Simulation summary

formula; space group; case; method; remark; result
elemental silicon-I; -; Se_Si-S_Si, total magnetic moment 0 μB for q = +2 and 1 μB for q = +1; HSE06; such values missed their lab check; "emission width at 0 K (electron capture at charge +2) 0.05 eV; emission width at 0 K (hole capture at charge +1) 0.06 eV"
monoclinic zirconium(IV) oxide; -; Tc_Zr defect, total magnetic moment 2 μB for q = +1 and 3 μB for q = 0; r2SCAN; such values missed their lab check; emission width at 0 K (electron capture at charge +1) 0.56 eV
baddeleyite-type hafnium(IV) oxide; -; H_i-Ta_Hf, total magnetic moment 0 μB for q = 0 and 1 μB for q = -1; HISS; "the host also self-traps holes; such values missed their lab check"; emission width at 0 K (hole capture at charge -1) 0.54 eV
4H-carborundum; -; Fe_Si defect, Si_h site, net magnetic moment 5 μB when the charge is -1 and 4 μB when it is -2; r2SCAN; "one charge would lose its carrier to a band; such values missed their lab check"; emission width at 0 K (hole capture at charge -2) 0.34 eV
germanium-I; -; v_Ge-v_Ge, total magnetic moment 1 μB for q = -1 and 2 μB for q = -2; DD-r2SCAN; "the spin is unsure; a lower electronic state was found; less sure for a partly filled level; depends on the cell's size; such values missed their lab check"; "emission width at 0 K (electron capture at charge -1) 0.03 eV; emission width at 0 K (hole capture at charge -2) 0.03 eV"
monoclinic gallium sesquioxide; -; v_O-C_O, at O sites with 4 Ga neighbors (average 2.01 Å) and 3 Ga neighbors (average 1.87 Å), spin moment 0 μB in the +2 charge state and 1 μB in the +1 charge state, with the +1 charge state in a metastable structure; HISS; "one charge is never the lowest (negative U); one vibration describes it poorly; the host also self-traps holes; such values missed their lab check"; emission width at 0 K (hole capture at charge +1) 0.49 eV
cubic diindium trioxide; -; Rh_In defect, at the In site with 6 O neighbors (average distance 2.18 Å), spin moment 1 μB in the +1 charge state and 0 μB in the 0 charge state; HISS; such values missed their lab check; emission width at 0 K (electron capture at charge +1) 0.50 eV
beta-trisilicon tetranitride; -; H_i-v_N, 3-fold Si-coordinated N site, mean distance 1.74 Å, total magnetic moment 1 μB for q = -1 and 0 μB for q = -2, metastable configuration for q = -1; r2SCAN; "one charge is never the lowest (negative U); such values missed their lab check"; "emission width at 0 K (electron capture at charge -1) 0.60 eV; emission width at 0 K (hole capture at charge -2) 0.58 eV"
corundum (aluminum(III) oxide); -; Ta_i defect, total magnetic moment 2 μB for q = +1 and 1 μB for q = 0; HISS; such values missed their lab check; emission width at 0 K (hole capture at charge 0) 0.62 eV
ordered Hf0.5Zr0.5O2; Pc; Fe_Hf defect, total magnetic moment 6 μB for q = 0 and 5 μB for q = -1; DD-r2SCAN; "the same atoms are lower as another defect; the spin is unsure; such values missed their lab check"; emission width at 0 K (electron capture at charge 0) 0.56 eV
wurtzite aluminium nitride; -; Re_Al defect, total magnetic moment 1 μB for q = +3 and 2 μB for q = +2; HSE06; such values missed their lab check; emission width at 0 K (electron capture at charge +3) 0.55 eV
indium gallium zinc oxide; P2/m; W_In-Hf_In, ordered cations, on the In site with 6 O neighbours (mean 2.19 Å) and the In site with 6 O neighbours (mean 2.19 Å), spin 1 μB at q = +3 and 2 μB at q = +2, metastable configuration at q = +3; HISS; "the pair isn't bound at some charges; such values missed their lab check"; emission width at 0 K (hole capture at charge +2) 0.49 eV
wurtzite gallium mononitride; -; As_N-As_N, total magnetic moment 1 μB for q = +1 and 0 μB for q = 0; HISS; such values missed their lab check; "emission width at 0 K (electron capture at charge +1) 0.39 eV; emission width at 0 K (hole capture at charge 0) 0.35 eV"
carbon; Fd-3m; W_C defect, total magnetic moment 2 μB for q = 0 and 1 μB for q = -1; HISS; such values missed their lab check; "emission width at 0 K (electron capture at charge 0) 0.11 eV; emission width at 0 K (hole capture at charge -1) 0.11 eV"